Computed values

We ran DFT (r2SCAN) on the (001) face of orthorhombic TiPSe (Immm) (12.0 Å film) and found that its computed bandgap is 0.0 eV.